Calculated properties

r2SCAN+U predicts that CuV5O12 (C2) has an E_f of -2.21 eV/atom.
r2SCAN predicts that Al1 Pd6 Sn2 (P6̄2m) has an E_f of -0.62 eV/atom.
r2SCAN predicts that Ga1 La2 Ru1 (P2₁/m) has an E_f of -0.48 eV/atom.
r2SCAN gives Co3 Ti1 Zr3 (C2/m) an E_f of -0.18 eV/atom.
r2SCAN gives Sr3FeN3 (Cmcm) an E_f of -0.75 eV/atom.
r2SCAN gives Au1 Ge5 Se4 (I4/mmm) an E_f of -0.07 eV/atom.
r2SCAN+rVV10 gives HgCdGeSe4 (I-4) an E_f of -0.42 eV/atom.
r2SCAN predicts that ScZrGa4 (Immm) has an E_f of -0.58 eV/atom.
r2SCAN+rVV10 predicts that Ba2Ta2S7 (C2/m) has an E_f of -1.50 eV/atom.
r2SCAN gives Hf1 Ru4 Zr3 (Pmmm) an E_f of -0.76 eV/atom.
r2SCAN predicts that CaCuMg14O16 (P4/mmm) has an E_f of -2.80 eV/atom.
r2SCAN+rVV10 gives Rb4 Sc3 Se8 U1 (R3̄m) an E_f of -1.79 eV/atom.
r2SCAN gives CaScSe2 (P4/nmm) an E_f of -2.01 eV/atom.
r2SCAN gives Au1 O1 S1 Y1 (P222₁) an E_f of -2.16 eV/atom.
r2SCAN+U gives K3Mn(CO3)(PO4) (P21/m) an E_f of -2.27 eV/atom.
r2SCAN+rVV10 predicts that Br5 P1 Sc4 (C2/m) has an E_f of -1.74 eV/atom.